First-principles data

Q: What does r2SCAN give for V$_2$SiC (P6$_3$/mmc)?
A: The resistivity × MFP, worst axis is 16.9 ×10⁻¹⁶ Ω m².

Task: estimate the r2SCAN+rVV10 result for lead(II) metavanadate (C2/m).
Answer: average Bader charge of Pb 1.55 e, average Bader charge of V 2.29 e and average Bader charge of O -1.02 e

Task: estimate the r2SCAN result for NaAgCdF4 (Imma).
Answer: volume per atom 16 Å³ per atom

Task: estimate the HSE06 result for C26H36MnN2O14 (P-1).
Answer: calculated lowest direct bandgap 4.03 eV